Computed values

Calculations on Na1 O6 Sc1 Ti2 (R3) with SevenNet-l3i5+D3(BJ) (machine-learned potential) yield a Voigt–Reuss–Hill shear modulus of 51.67 GPa, an isotropic Young's modulus in the Voigt–Reuss–Hill (VRH) scheme of 137.6 GPa, a single-crystal elastic constant C11 of 263.2 GPa, a single-crystal elastic constant C12 of 124.6 GPa, a single-crystal elastic constant C13 of 73.77 GPa and a single-crystal elastic constant C33 of 189.0 GPa.